DFT results

When dissociative ionization of gaseous SF₅Br into SF₄Br + F⁺ + 2 e⁻ by electron impact is calculated with r2SCAN-D4//ωB97X-D3(BJ) (remark: not checked against measurements; a species has a lower, rearranged form), the thermochemical reaction threshold ΔE(0 K) is 21.62 eV.
When Oᵢ in copper [Fm3̄m] (ground-state site, O–Cu coordination number 6, oxygen uptake from H₂O with H₂ evolution) is calculated with RPBE on rescaled r2SCAN geometries (remark: the same calculation in r2SCAN missed its lab check on heats of solution), the heat of solution without zero-point correction is 2.82 eV and the ZPE-corrected solution energy (ZPE from r2SCAN) is 2.61 eV.
We ran RPBE on rescaled r2SCAN geometries on a free-standing 0.56 nm thick (100) film of PtSi [Pnma] (8 atomic layers, both faces Si-terminated and cut 0.96 Å above the next Pt layer) (remark: this method missed its lab check on elements' work functions) and found that its work function Φ is 4.98 eV.
We ran r2SCAN+rVV10 on the etch step (*O)3Si(OH) + HF(g) → (*O)2SiF(OH) + *OH (HF breaking the Si-O back bond) on a-SiO₂ slab carrying 1.4 free OH per nm² of surface (initial d(Si-O) = 1.62, 1.64, 1.64, 1.66 Å at the reacting Si, 1.64 Å bond broken, cell area 1.45 nm²) (remark: one patch of a glass that a learned potential made; one site of one small amorphous model; the surface is metastable, as it has a lower form) and found that its highest occupied level of the slab relative to the vacuum level before reaction is -8.00 eV, its pre-reaction lowest unoccupied energy level of the slab with respect to vacuum is -2.21 eV and its change in outward dipole moment per cell from the initial surface to the adsorbed products is 0.04 e Å.
We ran rev-vdW-DF2//r2SCAN+rVV10 on Hf(NMe2)4 adsorbed on GaN(0001), with OH on three in four of the top Ga atoms and H2O on the rest (coverage 0.95 per nm², reacted: split into HfC6H19N3 (with H from the surface, on O) and C2H7N (with H from the surface, unbound), 1 Hf-N bond opened) (remark: not checked against measurements; the slab has an unscreened polarization field; the surface is metastable, as it has a lower form; other products may be lower) and found that its reactive adsorption energy from the gas (negative if exothermic) is -2.88 eV.
When Mo in place of one Si atom 4.4 Å below the Si-terminated C54-TiSi2(111) surface (axes a < b < c) is calculated with r2SCAN+rVV10 on rescaled rev-vdW-DF2 geometries (remark: the same calculation in rev-vdW-DF2 missed its lab check on pure metals; the clean surface is partly reconstructed), the substitution energy E_sub (Mo on the Si site, elemental solid reference states) is 1.67 eV.
When In on Sc's site in Al3Sc [Pm-3m] (rich limits set by the pure elements or spontaneous vacancies, ignoring other compounds) is calculated with RPBE on r2SCAN geometries (remark: not checked against measurements), the E_sol(In), Al-rich, μ_In = E_bulk(In) is 1.60 eV and the E_sol(In), Sc-rich, μ_In = E_bulk(In) is 3.35 eV.
We ran transition-state theory on optB88-vdW//r2SCAN+rVV10 (no better than guessing on published processes) on the initial uptake of tetrakis(tert-butoxo)hafnium after the inhibitor 3-hexyne (100 Pa; a full layer wherever it stays) on bare Cu(111) versus amorphous Si3N4 with 4.3 NH2 and 4.3 NH per nm² (precursor at 10 Pa) (remark: r2SCAN+rVV10 missed its lab check on sticking probabilities; first steps on ideal surfaces, not a film's selectivity; one patch of a glass that a learned potential made; the slab has a lower form; this approach missed its lab check on selectivity; uptake on Cu(111) is rough) and found that its base-10 logarithm of the uptake rate on Cu(111) relative to Si₃N₄ at 150 °C is -0.5.
When the reaction OH* + Si(nBu)(OH)3 → C4H11O3Si* + H2O (Si(nBu)(OH)3 = butyltrihydroxysilane) on amorphous HfO₂ surface bearing 6.7 OH groups per nm² (supercell area 1.19 nm², p_gas = 10 Pa) is calculated with transition-state theory on r2SCAN+rVV10 (remark: not checked against measurements; one patch of a glass that a learned potential made; with estimated vibrations), the E_A (Arrhenius) for volatile product desorption at 250 °C is 1.05 eV, the log₁₀ of the Arrhenius prefactor for desorption of the gaseous reaction product, in s⁻¹, at 250 °C is 16.5 and the log10 of the rate coefficient for desorption of the gaseous product in s⁻¹ at 250 °C is 6.4.
When a Si atom (bonded to 4 O at 1.61 to 1.63 Å; 3.0 Å from the defect's centre; 5.3 Å into the amorphous SiO2 from the interface) at a Si dangling bond (backed by three O) (charge 0; spin moment 1 μB; 3.1 Å into the amorphous SiO2 from the interface) in a stack of SiO₂ film on the Si(001) substrate is calculated with r2SCAN ΔSCF on HSE06 geometries (remark: atoms' shifts narrowly missed their lab check; one small model of the interface; the mean of any spin-split line; the frozen core made Si's shifts 12% too large in test molecules), the Si 2p binding energy shift with respect to the same atom without the defect is -0.04 eV.
We ran transition-state theory on r2SCAN+rVV10 on the reaction Mg(C5H5)2(g) + H* → MgC5H5* + C5H6(g) (exchange with a surface group; the molecule's C atom bonds to the surface group's H atom, and the rest of the molecule stays on the surface) at a surface N atom on H-covered In0.25Ga0.75N(000-1) (H on three top atoms in four, 1.11 nm² cell) (remark: not checked against measurements; a higher saddle may lie on the way; a lower path may exist; one random arrangement of the alloy) and found that its base-10 logarithm of the rate constant (s⁻¹) at 700 °C, with the adsorbed state as the initial state is 1.4, its base-10 logarithm of the rate constant (s⁻¹) at 900 °C, with the adsorbed state as the initial state is 3.4 and its base-10 logarithm of the rate constant (s⁻¹) at 1100 °C, with the adsorbed state as the initial state is 4.9.
When gaseous NiCl2 (name: nickel dichloride) is calculated with PBE0-D3(BJ)//ωB97X-D3(BJ) (remark: not checked against measurements; a ground state's spin is unsure), the AIE is 11.26 eV.
We ran DD-PBE0 on HSE06 geometries on Sn on Zr's site in monoclinic ZrO2 [P21/c] (charge +1, spin 1/2, about C1 symmetry, nucleus: Zr with 7 O at 2.04 to 2.25 Å, 2.22 Å from the atom with the most spin) (remark: the isotropic part lacks core polarization) and found that its ⁹¹Zr anisotropic hyperfine coupling constant b (A∥ = a + 2b) is 0.45 MHz.
We ran rev-vdW-DF2 on Ru(chd)(CO)3 adsorbed on Ru(0001) precovered with 10.1 H per nm² (1.59 nm² cell, chd: 1,3-cyclohexadiene) (remark: the search may have missed a lower arrangement of the layer) and found that its Bader charge on the adsorbate (net) is -1.31 e, its work function change upon adsorption, ΔΦ is -0.70 eV and its maximum harmonic vibrational wavenumber of the adsorbate is 3101 cm-1.
When the exchange reaction SiHCl₃(g) + BCl₃(g) → SiCl₄(g) + BHCl₂(g) is calculated with ωB97M-V//ωB97X-D3(BJ) (remark: not checked against measurements), the ΔH_r(T = 298 K) is -14.5 kJ/mol, the reaction Gibbs energy Δ_rG at 100 °C and 1 bar is -12.8 kJ/mol, the reaction Gibbs energy Δ_rG at 200 °C and 1 bar is -12.3 kJ/mol, the reaction Gibbs energy Δ_rG at 300 °C and 1 bar is -11.7 kJ/mol and the reaction Gibbs energy Δ_rG at 400 °C and 1 bar is -11.2 kJ/mol.
We ran HSE06 on W_Hf in hafnium zirconate [Pc] (net magnetization 1 μB (q = +1), 2 μB (q = 0)) (remark: the host also self-traps holes; such values missed their lab check) and found that its PL band width W(0 K) for hole capture by the 0 state is 0.54 eV.
We ran r2SCAN + T-matrix and Boltzmann transport on Cr_Si in 3C-carborundum (charge q = 0, 2S = 2, n_def = 1×10²⁰ cm⁻³, T = 300 K, BTE-RTA) (remark: this method missed its lab check; leaves out scattering by the defect's spin or reorientation; may not be converged in the phonon mesh) and found that its frequency below which phonons carry 50% of the heat is 3.1 THz and its cutoff phonon mean free path for 50% accumulation of κ_lat is 1100 nm.
We ran ωB97M-V without VV10//ωB97X-D3(BJ) on gaseous SiHI2 (name: diiodosilyl radical) (remark: not checked against measurements) and found that its orientationally averaged static electronic polarizability is 15.2 Å^3.
We ran r2SCAN+rVV10 on the reaction N-H* + PH2(tBu) → N-PH2* + isobutane (PH2(tBu) = (tert-butyl)phosphine) on amorphous Si₂N₂O (1.7 NH₂/nm², 3.4 OH/nm², 3.4 NH/nm²) (lateral cell area: 1.18 nm²) (remark: its edge-sharing tetrahedra may be unusually reactive; one patch of a glass that a learned potential made; the slab has a lower form) and found that its d_P-N (new bond, product state) is 1.71 Å.
We ran HSE06 on Bi-for-P substitution in suspended monolayer black phosphorus (remark: such sites, shapes and spins missed their lab check) and found that its net spin polarization N_↑ − N_↓ in the 0 charge state is 0.0 μ_B, its nearest-neighbour Bi–P distance in charge state 0 is 2.62 Å and its net atomic charge of Bi from Bader analysis, charge state 0 is 0.73 e.
We ran PBEsol on the RuO₂(110)-supported Ir_4 cluster (bare support) (most favorable stacked or standing-up configuration) (remark: the slab's magnetism may be an artefact) and found that its d_min(Ir-Ir) in the cluster is 2.33 Å, its shortest distance to a surface O atom is 1.91 Å, its cluster net charge from Bader analysis is 1.22 e, its net Hirshfeld spin moment of the cluster is 0.0 μ_B and its metal–support adhesion energy of the whole cluster, with the free cluster held in its adsorbed shape (positive if bound) is 9.93 eV.
When an O atom (bonded to 2 In and 1 Zn; 2.55 Å from the defect) at interstitial H (charge -1; as H on metal; nearest metals Zn at 1.7 Å, In at 1.9 Å, Zn at 2.3 Å, In at 2.7 Å and In at 3.3 Å) in amorphous InGaZnO_x (In/Ga/Zn molar ratio 3/1/1) is calculated with HSE06 on r2SCAN geometries (remark: such values missed their lab check; a learned potential made the glass; usually not the lowest form at this charge; includes a lasting rearrangement of the glass), the ¹⁷O quadrupole coupling constant (C_Q) is -3.17 MHz.
When the gas-phase dissociative ionization e⁻ + InPhCl2 → InPhCl + Cl⁺ + 2 e⁻ is calculated with B2GP-PLYP-D3(BJ)//ωB97X-D3(BJ) (remark: not checked against measurements), the thermochemical reaction threshold ΔE(0 K) is 16.79 eV.
When the etch step (*Si)(*SiH)2Si(OH) + H2O(g) + NH3(g) → (*Si)(*SiH)Si(OH)2 + *SiH2 + NH3(g) (H2O breaking the Si-Si chain bond, with NH3 as the proton's relay) on Si(110), with one H on each top Si atom (1.25 nm² cell) is calculated with r2SCAN+rVV10, the TS imag. freq. (lower limit) is 776 cm-1.